formula & functional & remark & reaction energy (each species adsorbed separately) [eV] \\
\hline
the reaction AlH2(N(CH3)2)* → AlH2* + N(CH3)2* on Al/Rh-terminated RhAl(110) & optB88-vdW//rev-vdW-DF2 & this method puts whole depositions too far uphill & 0.65 \\
surface reaction RuO(C₆H₆)_ads → Ru(C₆H₆)_ads + O_ads on single-crystal Ru(101̄5) & optB88-vdW//rev-vdW-DF2 & this method puts whole depositions too far uphill; a bond is so stretched that an adsorbate may be little more than its pieces & -0.64 \\